Simulation summary

Within r2SCAN+U+rVV10, Ti$_{2}$IBr$_{2}$Cl [Pmn2$_{1}$] is found to have a minimum titanium–chlorine bond distance d$_{min}$ of 2.58 Å, a minimum titanium–bromine bond distance d$_{min}$ of 2.71 Å and a minimum titanium–iodine bond distance d$_{min}$ of 2.90 Å.